Calculated properties

Compound; Symmetry; System; Method; Remark; C_Q(⁹¹Zr) [MHz]
wurtzite AlN; -; Zr-for-Al substitution, charge -1, spin 1, about C3v symmetry, nucleus: Zr with 5 N at 2.14 to 2.66 Å, part of the defect and with the most spin; PBEsol on HSE06 geometries; not checked against measurements; -17.5
monoclinic ZrO2; P21/c; Co on Zr's site, charge -1, spin 2, about C1 symmetry, nucleus: Zr with 7 O at 2.05 to 2.29 Å, 3.82 Å from the atom with the most spin; r2SCAN on HSE06 geometries; not checked against measurements; -25.8
ordered Hf0.5Zr0.5O2; Pc; Ta-for-Hf substitution, polar orthorhombic phase, Hf and Zr in alternate (001) planes, charge -2, spin 1/2, about C1 symmetry, nucleus: Zr with 7 O at 2.04 to 2.25 Å, 3.4 Å from the atom with the most spin; DD-PBE0 on HSE06 geometries; "not checked against measurements; this charge is never the stable one"; 25.1